Simulation summary

## ZnPd2Ti4 [R-3m]
r2SCAN results
first-neighbor distance r(Ti–Pd): 2.67 angstrom
shortest Ti–Ti bond length: 2.70 angstrom
first-neighbor distance r(Pd–Zn): 2.72 angstrom

## Cm2WN4 [Fddd]
r2SCAN results
net magnetic moment: 0.00 μB per formula unit

## RbLiUBr6 [P-31c]
r2SCAN+U results
first-neighbor distance r(Li–Br): 2.78 angstrom
first-neighbor distance r(U–Br): 2.80 angstrom
first-neighbor distance r(Rb–Br): 3.45 angstrom

## Sr3La2Co4FeO15 [P1]
HSE06 results
calculated energy band gap: 0.00 eV